Simulation summary

At the r2SCAN+rVV10 level, Li₂PdSb₂ (P2₁/c) shows a crystallographic density D_x of 5.66 g cm⁻³, an energy relative to competing phases of 46 meV atom⁻¹ and an atomisation energy per atom of 3.19 eV/atom. At the r2SCAN+D4 level, Bi₂Hg₃Te₆ (P31m) shows a crystallographic density D_x of 7.83 g cm⁻³ and an energy relative to competing phases of 43 meV atom⁻¹. At the r²SCAN level, CF-type calcium monoaluminate shows a crystallographic density D_x of 3.99 g cm⁻³, an energy relative to competing phases of 31 meV atom⁻¹ and an atomisation energy per atom of 6.24 eV/atom. In the lab, CaAl2O4 (P21/c) shows a density of 2.98 g/cm³. According to r²SCAN, YZnGa (P6₃/mmc) has a crystallographic density D_x of 6.17 g cm⁻³, an energy relative to competing phases of 36 meV atom⁻¹, an atomisation energy per atom of 3.45 eV/atom and a DOS(E_F) of 0.58 per eV per atom. At the r²SCAN level, Na2Be3H8 (C2) shows a crystallographic density D_x of 0.96 g cm⁻³, an energy relative to competing phases of 29 meV atom⁻¹ and an atomisation energy per atom of 2.67 eV/atom. According to r²SCAN, Li₃PdZn₂ (P4/mmm) (spin-paired calculation) has a crystallographic density D_x of 4.48 g cm⁻³, an atomisation energy per atom of 2.21 eV/atom and a DOS(E_F) of 0.37 per eV per atom. According to r²SCAN, NaCa₂N₆ (I4/mmm) has a crystallographic density D_x of 2.74 g cm⁻³, an energy relative to competing phases of 29 meV atom⁻¹, an atomisation energy per atom of 4.21 eV/atom and a DOS(E_F) of 0.51 per eV per atom. According to r²SCAN, TlCdVO4 (Cm) has a crystallographic density D_x of 5.34 g cm⁻³ and an atomisation energy per atom of 4.60 eV/atom. At the r²SCAN level, Hg₃O₂Cl₂ (I2₁3) shows a crystallographic density D_x of 7.12 g cm⁻³ and an atomisation energy per atom of 1.88 eV/atom. When Hg3O2Cl2 (monoclinic, P21/c) is measured, the density is 8.53 g/cm³ (black form). According to vdW-DF-cx, La₂PoI₂ (P3̄m1) has a crystallographic density D_x of 6.33 g cm⁻³ and a DOS(E_F) of 0.66 per eV per atom. According to GGA-PBE, TiCo₂Be (Fm3̄m) has a crystallographic density D_x of 6.66 g cm⁻³, an energy relative to competing phases of -79 meV atom⁻¹, an atomisation energy per atom of 5.19 eV/atom and a DOS(E_F) of 0.13 per eV per atom. At the r2SCAN+U level, SrFe2O(BO3)2 (R-3) shows a crystallographic density D_x of 3.03 g cm⁻³.